{"compound": "diffusion of the W self-interstitial along the coincidence interface of tetragonal WSi2(110) with Ti-terminated TiN(111)", "system": "4:9 coincidence cell, rotation angle 0.2°, TiN strained by 1.2% and 0.4%", "method": "DFT (PBEsol)", "remark": "the same calculation in r2SCAN missed its lab check; an idealized interface; may depend on the cell's width; the defect's lowest form includes an antisite, and might come apart", "energy of the defect at the boundary minus that of the same defect in bulk WSi2 [eV]": -3.91}
{"compound": "diffusion of the interstitial C along the (114)[1-10] symmetric tilt grain boundary in C11b WSi2", "method": "RPBE", "remark": "not checked against measurements", "energy of the defect at the boundary minus that of the same defect in bulk WSi2 [eV]": -2.53}